DFT results

crystal, case, method, remark, gallium-71 quadrupolar coupling C_Q [MHz]
non-crystalline InGaZnO₄, "Ga atom (bonded to 4 O; 3.91 Å from the defect) at an O vacancy (charge 0; the missing O was bonded to 3 In and 1 Ga; nearest metals In at 1.7 Å, In at 2.2 Å, Ga at 2.2 Å, In at 2.3 Å and Ga at 3.5 Å)", LAK on r²SCAN geometries, such values missed their lab check; a learned potential made the glass; it may ionize in a larger cell, 19.7
amorphous Ga2O3, "Ga atom (bonded to 4 O; 3.26 Å from the defect) at an O vacancy holding two H (charge +2; as one H on metal and a hydroxyl; the missing O was bonded to 3 Ga; nearest metals Ga at 1.8 Å, Ga at 1.8 Å, Ga at 2.6 Å, Ga at 3.1 Å and Ga at 3.5 Å)", LAK on r²SCAN geometries, such values missed their lab check; a learned potential made the glass, 22.3